HCO* → CH* + O* on Mo(110) with 10.7 × 10¹⁴ O atoms/cm² present beforehand, cell cross-section 1.12 nm^2
functional: rev-vdW-DF2
remark: the layer has a lower arrangement that the search missed; the barrier may be far too high, as the path may not begin at the reactant's lowest pose
C-O distance in the transition state (breaking bond): 1.74 Å
magnitude of the transition state's imaginary frequency (rigid slab): 527 cm-1
net Bader charge on the adsorbate in the transition state: -1.29 e
zero-point correction to the forward barrier: -0.04 eV

CH3OH* dissociation into CH3* and OH* on Ir(111)
functional: rev-vdW-DF2
C-O distance in the transition state (breaking bond): 2.05 Å
magnitude of the transition state's imaginary frequency (rigid slab): 569 cm-1
net Bader charge on the adsorbate in the transition state: -0.11 e
zero-point correction to the forward barrier: -0.14 eV

surface reaction CH2C(CH2)CH2O(ads) → tmm(ads) + O(ads) on Ru(10-15), tmm: trimethylenemethane
functional: rev-vdW-DF2
C-O distance in the transition state (breaking bond): 2.04 Å
magnitude of the transition state's imaginary frequency (rigid slab): 243 cm-1
net Bader charge on the adsorbate in the transition state: -1.08 e
zero-point correction to the forward barrier: -0.09 eV

dissociation of adsorbed CHCHO into adsorbed C2H2 and O on Rh(211)
functional: rev-vdW-DF2
C-O distance in the transition state (breaking bond): 1.90 Å
magnitude of the transition state's imaginary frequency (rigid slab): 469 cm-1
net Bader charge on the adsorbate in the transition state: -0.81 e
zero-point correction to the forward barrier: -0.06 eV

the reaction CHCHCHO* → CHCHCH* + O* on Cu(111)
functional: rev-vdW-DF2
C-O distance in the transition state (breaking bond): 2.02 Å
magnitude of the transition state's imaginary frequency (rigid slab): 312 cm-1
net Bader charge on the adsorbate in the transition state: -1.28 e
zero-point correction to the forward barrier: -0.07 eV